First-principles data

Within r²SCAN, a (1 1 1)-oriented surface of WTaB in Cmcm is found to have a surface energy per unit area of 3.36 J m-2.

Within r²SCAN, the (010) surface of Cu23Ag17 in P1 is found to have a surface energy per unit area of 1.14 J m-2.

Within r2SCAN+rVV10, CoGa2S4 in I-4 is found to have a ρ_calc of 3.82 g/cm³, a ΔE vs. competing phases of -17 meV atom⁻¹ and a cohesive energy of the solid of 4.08 eV atom⁻¹.

ZnCdHg2S4 in I-4 was studied in HSE, where its theoretical VBM–CBM gap equals 1.45 eV.

Sc2GeTe4 in P2/m was studied in r2SCAN+rVV10, where its formation enthalpy equals -0.99 eV atom⁻¹.

Within PBEsol, with HSE06's band energies, AlGaAg2Te4 in I-4 is found to have a weighted electron mobility of 73 cm² V⁻¹ s⁻¹ and a mobility of electrons along the unique axis c of a uniaxial crystal of 1700 cm² V⁻¹ s⁻¹.

VTc2Si in Fm-3m was studied in r²SCAN, where its ρ_calc equals 8.67 g/cm³, its ΔE vs. competing phases equals -54 meV atom⁻¹, its cohesive energy of the solid equals 6.06 eV atom⁻¹ and its electronic density of states at the Fermi level N(EF) equals 0.47 per eV per atom.

Within r²SCAN, Sr3CoC3N3 in P63/m is found to have a r2SCAN-BTE phonon thermal conductivity at 300 K, maximised over all directions of 3.26 W/mK.

Within r2SCAN+rVV10, Ag3VTe4 in P-43m is found to have a net magnetization of 0.00 μB/atom.

Within r²SCAN, the (100) surface of CaMg(AsO4)F in C2/c is found to have a surface energy per unit area of 0.61 J m-2.

Within r²SCAN, Al3CuNb2 in R-3m is found to have a net magnetization of 0.00 μB/atom.

Within r2SCAN+rVV10, PtCs2F6 in P-3m1 is found to have a shear modulus μ of 15 GPa and a Young's modulus E of 38 GPa.

The (10-10) surface of SrIn2Bi2 in P63/mmc was studied in r2SCAN+rVV10, where its work function φ equals 3.79 eV.

Na2MnS2 in Ibam was studied in HSE, where its theoretical smallest direct band-gap energy Eg,dir equals 3.63 eV.

Al2SrS4 in Fddd was studied in r2SCANh, where its cell volume per atom equals 23.4 Å³ per atom.

Within r²SCAN, Y2CuAu in P21/m is found to have a ρph(300 K) along the most conductive axis of 38.32 μΩ·cm.

TiNiTeO6 in P312 was studied in r2SCAN+U, where its cell volume per atom equals 10.9 Å³ per atom.

ZnBe3Se4 in P-43m was studied in G₀W₀@r2SCAN (with r2SCAN's spin-orbit coupling added), where its theoretical smallest direct gap from G0W0 with spin-orbit coupling equals 4.08 eV and its theoretical G₀W₀+SOC gap difference Eg(direct) − Eg(fundamental) equals 0.00 eV.

Al2BiAs in I-42d was studied in Boltzmann equation in r2SCAN+rVV10, where its Wigner coherence term as a fraction of the total lattice thermal conductivity at 300 K (r2SCAN, Boltzmann transport) equals 0.53 %, its max/min LTC anisotropy at 300 K (DFT-r2SCAN + BTE) equals 1.18, its lowest directional κL at 300 K (r2SCAN, phonon BTE) equals 17.18 W/mK, its mean fractional phonon linewidth at T = 300 K from r²SCAN Boltzmann transport calculations equals 0.35 % and its orientation-averaged phonon thermal conductivity at 300 K from r²SCAN Boltzmann transport calculations equals 19.30 W/mK.

A (10-10)-oriented surface of hexagonal Laves phase Be2Re was studied in r²SCAN, where its surface energy per unit area equals 3.17 J m-2.

Within r²SCAN, a (1 3 1)-oriented surface of AlTiGe in Cmcm is found to have a work function φ of 4.19 eV.

Sn2MgO3 in Pnma was studied in Boltzmann equation in r2SCAN, where its Wigner coherence term as a fraction of the total lattice thermal conductivity at 300 K (r2SCAN, Boltzmann transport) equals 8.94 %, its max/min LTC anisotropy at 300 K (DFT-r2SCAN + BTE) equals 2.29, its lowest directional κL at 300 K (r2SCAN, phonon BTE) equals 2.76 W/mK, its mean fractional phonon linewidth at T = 300 K from r²SCAN Boltzmann transport calculations equals 2.98 % and its orientation-averaged phonon thermal conductivity at 300 K from r²SCAN Boltzmann transport calculations equals 4.02 W/mK.

Zn5Te4Se in Imm2 was studied in r2SCAN+rVV10, where its net magnetization equals 0.00 μB/atom.

Within r2SCAN+rVV10, half-Heusler SnNiTh is found to have a net magnetization of 0.00 μB/atom.